r2SCAN+rVV10 run on amorphous SiO2 with 4.1 OH/nm², band of the antisymmetric Hf-O stretch of O bonded to C and Hf (mixed with the O-C stretch of CH3 bonded to O; one mode per cell) at the reacting site before the step O-H* + O-Hf(OMe)3* → (O)2Hf(OMe)2* + MeOH (earlier: Hf(OMe)4 monomer binds at O-H and loses OMe as MeOH), 1.5 nm² per periodic cell (remark: such values missed their lab check in r2SCAN+rVV10; one small patch, and a learned potential made the glass; less sure, as it couples to atoms that were held) finished: harmonic frequency = 500 cm^-1, ν̃_harm with H replaced by ²H = 472 cm^-1